We ran r²SCAN+rVV10 on potassium trichlorostannate (P2$_1$2$_1$2$_1$) and found that its shear modulus is 8 GPa and its Young's modulus is 20 GPa.
When Sr$_3$Sn$_2$Se$_2$S$_3$ (R$\bar{3}$m) is calculated with r2SCAN, the net magnetization is 0.00 μ_B/atom.
We ran r2SCAN on a LaLu(BO$_3$)$_2$(210) slab (P2$_1$/m) and found that its specific surface energy is 0.66 J m⁻².
Experiment gives MgTe (phase not stated) a band gap of 3.49 eV. We ran GW (G0W0 from r²SCAN) on NiAs-type magnesium telluride (start: r²SCAN) and found that its theoretical band-gap energy is 2.08 eV.
We ran the study of a defect (r²SCAN, against HSE06's band edges) on a N$_{\mathrm{O}}$ center in KPdNb$_3$O$_9$ (Pnc2) and found that its defect formation energy (DFE) with E$_F$ at the center of the band gap, under defect-favoring growth conditions is 3.81 eV.
We ran r2SCAN on AuTaO$_3$ (C2/m) and found that its mass per unit volume is 9.51 g/cm^3, its signed distance to the hull of all other phases (positive above) is 83 meV per atom and its cohesive energy (E$_{coh}$) is 6.08 eV/atom.
When the (10-10) surface of TaCo3 (P63/mmc) is calculated with r2SCAN, the specific surface energy is 2.75 J m⁻².
When CuCo$_4$Rh$_2$Te$_{12}$ (C2/m) is calculated with r²SCAN+rVV10, the net magnetization is 0.00 μ_B/atom.
When BiSBr (Pnma) is measured, the density is 6.83 g/cm³ (298 K, X-ray). We ran rev-vdW-DF2 on bismuth sulfobromide (P$\bar{3}$m1) and found that its mass per unit volume is 5.95 g/cm^3 and its signed distance to the hull of all other phases (positive above) is 33 meV per atom.
We ran r2SCAN on a PrCuAl$_3$(100) slab (I4mm) and found that its specific surface energy is 1.41 J m⁻².
We ran r2SCAN on AgAl$_4$ (R$\bar{3}$m) and found that its bulk modulus is 98 GPa.
We ran r2SCAN on Sr$_2$Bi (I$\bar{4}$2d) and found that its bulk modulus is 23 GPa.
We ran r2SCAN on IrCu (R$\bar{3}$m) and found that its mean atomic volume is 13.1 Å³ per atom.
We ran HSE06 on HgAl$_2$S$_4$ (P$\bar{4}$2c) and found that its theoretical band-gap energy is 2.78 eV.
We ran r²SCAN+rVV10 on K$_2$SiAs$_2$ (Ibam) and found that its theoretical band-gap energy is 1.30 eV.
We ran r2SCAN on Sc$_3$V$_6$C$_8$ (R$\bar{3}$c) and found that its formation energy per atom is -0.58 eV/atom.
When a Co$_5$Ge(111) slab (P4/mmm) is calculated with r2SCAN, the specific surface energy is 2.05 J m⁻².
We ran r2SCAN on Fe3Co3Si2 (Pn-3m) and found that its formation energy per atom is -0.38 eV/atom.
We ran r2SCAN on Ba2CdHfO5 (Pnma) and found that its mass per unit volume is 7.12 g/cm^3, its signed distance to the hull of all other phases (positive above) is 58 meV per atom and its cohesive energy (E$_{coh}$) is 5.74 eV/atom.
We ran r2SCAN on Ho2Sc3Se6 (C2/m) (remark: 4f moments left out) and found that its net magnetization is 0.00 μ_B/atom.
We ran r2SCAN on TiSi5O12 (C2) and found that its shear modulus is 33 GPa and its Young's modulus is 73 GPa.
When Ge$_2$Ir$_4$O$_3$ (R$\bar{3}$m) is calculated with r2SCAN, the mass per unit volume is 10.91 g/cm^3, the signed distance to the hull of all other phases (positive above) is 423 meV per atom, the cohesive energy (E$_{coh}$) is 5.50 eV/atom and the electronic DOS g(E$_F$) is 0.51 per eV per atom.
When Sr$_7$Ru$_{12}$O$_{36}$(O$_2$)$_2$ (P$\bar{1}$) is calculated with HSE06, the theoretical band-gap energy is 1.46 eV.
As measured, NaO2 (Pnnm) has a density of 2.25 g/cm³ (marcasite type (III), below -77 C). We ran r²SCAN+rVV10 on marcasite-type sodium superoxide and found that its mass per unit volume is 2.37 g/cm^3, its signed distance to the hull of all other phases (positive above) is -30 meV per atom and its cohesive energy (E$_{coh}$) is 3.17 eV/atom.
When Sm$_2$Mg$_2$NiCuBi$_4$ (P3m1) is calculated with HSE06+D3 (remark: 4f moments left out), the net magnetization is 0.00 μ_B/atom.
When Sc$_3$ZrP$_4$ (Cmmm) is calculated with r2SCAN, the mass per unit volume is 3.89 g/cm^3, the signed distance to the hull of all other phases (positive above) is -1 meV per atom, the cohesive energy (E$_{coh}$) is 5.59 eV/atom and the electronic DOS g(E$_F$) is 0.21 per eV per atom.
When ReAuAlSi (P4/nmm) is calculated with r2SCAN, the mass per unit volume is 12.63 g/cm^3, the signed distance to the hull of all other phases (positive above) is -32 meV per atom, the cohesive energy (E$_{coh}$) is 5.24 eV/atom and the electronic DOS g(E$_F$) is 0.15 per eV per atom.
We ran r²SCAN+rVV10 on lithium indium telluride (P$\bar{4}$m2) (face: (0 0 1)) and found that its weighted surface energy of the Wulff shape is 0.45 J m⁻², its degree of flatness of the equilibrium particle shape is 1.35, its elongation of the Wulff shape is 1, its Wulff shape sphericity Ψ is 0.91, its energy of formation for a particle 5 nanometres in size is -0.620 eV/atom and its {001} Wulff area fraction is 12 %.
We ran r2SCAN on a MgZrSb$_2$(10$\bar{1}$4) slab (R$\bar{3}$m) (slab: large) and found that its ΔE_H* (r2SCAN) is 0.46 eV, its ΔE$_{ads}$(CO) at the r²SCAN level is -0.96 eV and its r²SCAN adsorption energy difference ΔE_H − ΔE_CO is 1.42 eV.
We ran PBEsol on Mg$_4$Pd$_7$Bi (P4/nmm) and found that its net magnetization is 0.00 μ_B/atom.
When Ba$_3$Fe$_2$TiO$_8$ (P4/mmm) is calculated with r²SCAN+U, the formation energy per atom is -2.71 eV/atom.
We ran HSE06 with spin-orbit coupling on TlBiS2 (R-3m) and found that its ΔE$_g$ (smallest vertical gap minus band gap, HSE06 with SOC) is 0.00 eV and its HSE06 band gap reduction due to spin-orbit coupling is 0.58 eV.